## Sn2Zn7MgPb2O8(001) surface (space group P1)
r2SCAN meta-GGA results
remark: on the MgO side of (001), with the saddle 0.79 eV below the gas
kinetic barrier to dissociative adsorption of H2O gas with the r2SCAN meta-GGA: 0.00 eV

## Ru2BiCa2O7(100) surface (space group Cmc2_1)
r2SCAN meta-GGA results
remark: on the O side of (100), with the saddle 0.58 eV below the gas
kinetic barrier to dissociative adsorption of H2O gas with the r2SCAN meta-GGA: 0.00 eV

## ReB2-type RuB2(10-10) surface (space group P6_3/mmc)
r2SCAN meta-GGA results
remark: on (10−10), with the saddle 0.29 eV below the gas
kinetic barrier to dissociative adsorption of H2O gas with the r2SCAN meta-GGA: 0.00 eV